Simulation summary

* amorphous In-Ga-Zn oxide (In:Ga:Zn = 1:3:2), O atom (bonded to 2 Ga and 2 Zn; to 1 Ga and 2 Zn without the defect; 2.85 Å from the defect) at an O vacancy holding one H (charge -1; as H on metal; the missing O was bonded to 2 Ga and 2 Zn; nearest metals Ga at 1.8 Å, Zn at 2.2 Å, Ga at 2.4 Å, Zn at 3.3 Å and Ga at 3.6 Å): DFT-r2SCAN (remark: not checked against measurements; a learned potential made the glass; metals trap two of the electrons, and in HSE06 such forms are almost never as stable as charge +1; without the cell's charged background, about 0.2 eV higher per unit of positive charge; with the core hole its sign may differ) initial-state contribution to the O 1s binding energy shift from the average over O atoms in the defect-free film 0.38 eV, defect-induced initial-state shift in the O 1s binding energy of the same atom 0.09 eV
* SiHCl3 adsorbate on Si-terminated Mo3Si(110) bearing 5.9 I atoms nm⁻², 1.35 nm² cell: RPBE//rev-vdW-DF2 (remark: the same calculation in rev-vdW-DF2 missed its lab check on clean surfaces) adsorption energy (negative values indicate binding) 0.16 eV
* TiSi2(C54)(001), rearranged from the bare surface, at 7.7 adsorbed Br per nm², reaction 1/2 Br2(g) → Br(surface), 1.57 nm² cell: RPBE//r2SCAN+rVV10 (remark: not checked against measurements; a rebuilt layer, which a real surface needn't reach) average ΔE of reaction over the coverage range from zero to the present coverage -1.51 eV, ΔEr averaged over the coverage interval starting at 5.1 nm⁻² and ending at this coverage -0.61 eV
* α-Al2O3, substitutional Nb on the Al site, charge -1, spin 3/2, about C3 symmetry, nucleus: O with 3 Al at 1.81 to 1.98 Å and 1 Nb at 2.16 Å, 2.16 Å from the atom with the most spin, mean of 3 alike: DFT-HSE06 ¹⁷O principal hyperfine coupling constant (smallest in magnitude) 1.59 MHz, ¹⁷O principal hyperfine coupling constant (middle by magnitude) -1.80 MHz, ¹⁷O A-tensor eigenvalue of largest magnitude -3.00 MHz, core-polarisation term of the isotropic ¹⁷O HFCC 1.07 MHz